Computed values

1. reaction Ru(dmbd)(CO)3(g) + 3 N2H4(g) → Ru(s) + 6 HCN(g) + 3 CO(g) + 8 H2(g), dmbd: 2,3-dimethylbutadiene: rev-vdW-DF2 (remark: this method missed its lab check, putting depositions too far uphill) ZPE-uncorrected reaction energy (electronic energies only) 10.63 eV, thermodynamic driving force as ΔG of reaction at 200 °C, each gas at 1 bar -0.28 eV, thermodynamic driving force as ΔG of reaction at 300 °C, each gas at 1 bar -2.08 eV, thermodynamic driving force as ΔG of reaction at 400 °C, each gas at 1 bar -3.89 eV